Crystal; Space group; Method; Remark; Result
TiNbC; R-3m; HISS; -; electronic density of states near the Fermi level (within about 0.2 eV) 0.379 states/eV per atom
In4Ga2N3As3; P3m1; PET-OMAD-S (machine-learned potential); without LO-TO splitting; highest Γ-point phonon frequency 574 cm^-1
ordered Ge0.125Si0.875; P-4m2; r2SCAN+rVV10; -; V/N 20.3 Å^3/atom
SrPb3S4; Cmmm; PET-OMat-S (machine-learned potential); -; "Hill shear modulus 27.54 GPa; E_Hill 69.78 GPa; Poisson's ratio from the Hill-averaged bulk and shear moduli 0.267; polycrystalline longitudinal sound velocity 3.691 km s⁻¹; isotropic aggregate VS 2.082 km s⁻¹; elastic Debye temperature θD 228.8 K"